Compound	Symmetry	System	Method	Remark	Result
IrMgO₆Zn₂	R3, no. 146	neutral vacant Ir site, 40-atom supercell, elemental reference states	rev-vdW-DF2	doubtful: it includes the strain energy of another functional's geometry	defect formation energy 7.7 eV
Ba₂O₄V	Fmmm, no. 69	-	PET-OMat-S (machine-learned potential)	-	volume 16 Å3/atom
Cs2SrSe2O8	R-3m	-	mBEEF	-	calculated band gap 4.9 eV
La2PdO2	I4/mmm	(100) surface, 7.9 Å film	AM05	-	CBM depth below vacuum 1.8 eV
Hf₄Se₁₀Zr	C2/m, no. 12	neutral vacant Hf site (site 2 of 2), 45-atom supercell, elemental reference states	DFT (LDA)	doubtful: it includes the strain energy of another functional's geometry	defect formation energy 6.8 eV
Ta4W5	I4/mmm	-	DFT (r2SCAN)	-	crystal density 18.14 g cm⁻³; ⟨d_NN⟩ 2.759 Å; unit-cell parameter a 9.673 Å; unit cell dimension c 3.214 Å; average bond length from Ta to its 14 closest atoms 2.989 Å
Ti2TaCo8Al	Pmm2	Nb substituting for Ti (next to 2 Al, 12 Co and 2 Ti), 1 in 4	DFT (r2SCAN)	doubtful	substitutional energy 0.6 eV
YScCu2	P4/mmm	(110) surface, 4.7 Å film	DFT-PBEsol	-	workfunction 3.3 eV
Ga6Te2Se3S	Cm	sheet, 1 layer	PBEsol+D3(BJ)	-	CBM effective mass 0.27 m_0
O₂PdRa	Cmcm, no. 63	substitutional Sr impurity at the Ra site, 12.5% Sr doping	CAM-B3LYP+SOC	doubtful: the step to a band edge, which was taken from another method's bands, may not hold here	calculated width of the largest electronic gap close to E_F 5.722 eV; calculated electronic gap between occupied and empty levels 5.722 eV
SrInBF6	P1	sheet, 1 layer	rVV10	-	CBM effective mass 0.67 m_0
Rh₂RuZr₃	P3̄m1, no. 164	substitutional Hf impurity at the Zr site (next to 5 Rh and 3 Ru), 1-in-18 replacement	hybrid DFT (HSE06)	-	substitutional energy -0.2 eV